DFT results

At the r²SCAN level, K2NiF4-type Sr2FeO4 shows a shear modulus of 71 GPa and a Young's modulus of 178 GPa.

According to r²SCAN+U, Ca14 H4 O38 Ti13 [Pm, #6] has a shear modulus of 84 GPa and a Young's modulus of 212 GPa.

At the r²SCAN level, Ge1 O6 Si2 [C2/c, #15] shows a shear modulus of 32 GPa and a Young's modulus of 69 GPa.

At the r²SCAN level, As1 Cs1 Ge1 Rh4 Si1 [P4/mmm, #123] shows a shear modulus of 36 GPa and a Young's modulus of 90 GPa.

According to r²SCAN, Cd4 Mg5 P20 Pd1 Si10 [I-4, #82] has a shear modulus of 32 GPa and a Young's modulus of 83 GPa.

According to r²SCAN, C2 Ti1 V2 Zn1 [P63/mmc, #194] has a shear modulus of 116 GPa and a Young's modulus of 287 GPa.

At the r²SCAN level, Co3 Ir7 [C2/m, #12] shows a shear modulus of 173 GPa and a Young's modulus of 435 GPa.

According to r²SCAN, Hf1 In1 Ir1 Ru1 [F-43m, #216] has a shear modulus of 112 GPa and a Young's modulus of 285 GPa.

According to r²SCAN, Na3 O3 Sb1 [I-43m, #217] has a shear modulus of 33 GPa and a Young's modulus of 79 GPa.

At the r²SCAN level, Sr3Pt2 [R-3] shows a shear modulus of 18 GPa and a Young's modulus of 46 GPa.

At the r²SCAN level, Lu6 Ni3 Zn2 [I4/mmm, #139] shows a shear modulus of 45 GPa and a Young's modulus of 115 GPa.

At the r²SCAN level, Li7 N8 Zn8 [F-43m, #216] shows a shear modulus of 87 GPa and a Young's modulus of 213 GPa.

At the r²SCAN+U+rVV10 level, Cu1 Ge1 O3 [P2/m, #10] shows a shear modulus of 22 GPa and a Young's modulus of 55 GPa.

According to r²SCAN, Al3 Co4 Si1 [P4/mmm, #123] has a shear modulus of 123 GPa and a Young's modulus of 308 GPa.

According to r²SCAN+rVV10, B3 Ca4 N6 Na1 [Im-3m, #229] has a shear modulus of 53 GPa and a Young's modulus of 133 GPa.

According to r²SCAN, Au2 Si2 Th1 [I4/mmm, #139] has a shear modulus of 53 GPa and a Young's modulus of 140 GPa.

According to r²SCAN, Li1 O4 Sc1 Ti1 [P4122, #91] has a shear modulus of 65 GPa and a Young's modulus of 166 GPa.

At the r²SCAN level, Nb5 Si3 [I4/mcm, #140] shows a shear modulus of 135 GPa and a Young's modulus of 332 GPa. In experiments on it, the Young's modulus is 330 GPa.

According to r²SCAN, La2MnHfW6O24 [P1] has a shear modulus of 25 GPa and a Young's modulus of 64 GPa.

According to r²SCAN+rVV10, SrCaHf2O6 [P21/m] has a shear modulus of 98 GPa and a Young's modulus of 248 GPa.

According to r²SCAN, As1 Bi1 O3 [P-1, #2] has a shear modulus of 22 GPa and a Young's modulus of 53 GPa.

At the r²SCAN level, Li4Ca2Si2S3 [R-3m] shows a shear modulus of 42 GPa and a Young's modulus of 98 GPa.

According to PBEsol, W7Tc5Zn2Si22 [Cmmm] has a shear modulus of 178 GPa and a Young's modulus of 424 GPa.

According to r²SCAN, Er4 N4 W1 [P4/nmm, #129] has a shear modulus of 140 GPa and a Young's modulus of 340 GPa.